Calculated properties

compound	symmetry	functional	remark	ΔE_mix vs. I4/mmm SrFe2As2 and I4/mmm CaFe2As2 [meV/atom]
SrCaFe4As4	Cmmm	DFT (LDA)	doubtful: it includes the strain energy of another functional's geometry	11.08